First-principles data

According to r2SCAN, MnGeSi2N5 [#8] (remark: the magnetic order is undecided) has a magnetic moment per atom of 0.00 μB/atom.
At the r2SCAN level, GaSiO2(BO3) [#2] shows a magnetic moment per atom of 0.00 μB/atom.
According to PBEsol, VPdSi [Pnma] has a magnetic moment per atom of 0.00 μB/atom.
According to r2SCAN, MoIrAl3 intermetallic [#166] has a magnetic moment per atom of 0.00 μB/atom.
According to r2SCANh, the palladium titanium oxide PdTi2O6 [#65] has a magnetic moment per atom of 0.00 μB/atom.
At the r2SCAN+U+rVV10 level, the cobalt indium fluoride CoInF7 [#62] (remark: the magnetic order is undecided) shows a magnetic moment per atom of 0.00 μB/atom.
At the r2SCAN level, the zinc molybdenum oxide ZnMo3O7 [#146] shows a magnetic moment per atom of 0.00 μB/atom.
According to r2SCAN+rVV10, ordered Ta0.5Nb0.5Sb [#139] has a magnetic moment per atom of 0.00 μB/atom.
At the r2SCAN level, Zr6Pb3C2O [#193] shows a magnetic moment per atom of 0.00 μB/atom.
At the r2SCAN+U level, MgTiB2O6 [#15] shows a magnetic moment per atom of 0.00 μB/atom.
At the r2SCAN+U level, Ti2GeO5 [P4/nmm] shows a magnetic moment per atom of 0.00 μB/atom.
At the r2SCAN level, Ag2OF [#52] shows a magnetic moment per atom of 0.00 μB/atom.
At the r2SCAN level, Pd3Te2 [Ia-3d] shows a magnetic moment per atom of 0.00 μB/atom.
At the r2SCAN level, Ti2NbV intermetallic [#44] shows a magnetic moment per atom of 0.00 μB/atom.
According to r2SCAN, TaMn intermetallic [#221] has a magnetic moment per atom of 0.00 μB/atom.
According to r2SCAN, the yttrium magnesium oxide Y2Mg2O5 [#58] has a magnetic moment per atom of 0.00 μB/atom.